{"formula": "C₁₇H₁₄AgClN₂O₅", "sg": "P2₁/m, monoclinic", "xc": "r²SCAN+rVV10", "hole mass (along b) [m_e]": 0.93, "hole mass (along c) [m_e]": 29}